SevenNet-0+D3(BJ) (machine-learned potential) gives the (0 0 1) surface plane of cubic OSZr (8.5-Å-thick slab) a surface energy of 1.63 J/m2.